DFT results

PBEsol on HSE06 geometries predicts that interstitial H (charge -1; 3.4 Å into the amorphous Al2O3 from the interface at the Ga face (0001) of Al0.25Ga0.75N; nearest its centre are H at 0.0 Å, Al at 1.6 Å and Al at 1.7 Å) in a stack of Al2O3 on Al0.25Ga0.75N(0001) (remark: atoms' shifts narrowly missed their lab check; one small model of the interface; the glass has partly ordered) has a defect-induced Al 2p core-level binding-energy shift without final-state effects, for an individual atom 1.6 Å from the defect centre of -0.41 eV, a defect-induced Al 2p core-level binding-energy shift without final-state effects, for an individual atom 1.7 Å from the defect centre of -0.35 eV, an initial-state O 1s binding-energy shift caused by the defect, mean over 2 atoms 2.4 Å from the defect's centre, the 3rd highest in value of 3 sorts there of -0.42 eV, an initial-state O 1s binding-energy shift caused by the defect, mean over 2 atoms 2.4 Å from the defect's centre, the 2nd highest in value of 3 sorts there of -0.34 eV, a defect-induced O 1s core-level binding energy shift (initial-state approximation, single atom at 2.4 Å from the defect centre, highest-valued of 3 groups there) of -0.17 eV and a defect-induced O 1s core-level binding-energy shift without final-state effects, for an individual atom 2.5 Å from the defect centre of -0.46 eV.